subsurface Cl_i in IrSi(011) (Si termination) (b<a<c axes, Cl at 1.3 atoms per nm², lowest-energy site in the 0–2.15 Å depth range) was studied in rev-vdW-DF2 (remark: a host atom moved far off its site; metastable, as a structure with a displaced host atom lies over 1 eV lower), where its height of the chlorine atom over the uppermost atoms of the pristine surface equals -1.68 Å, its distance between Cl and the closest Si atom equals 2.21 Å, its distance between Cl and the closest Ir atom equals 2.32 Å and its Bader charge of the chlorine atom equals -0.56 e.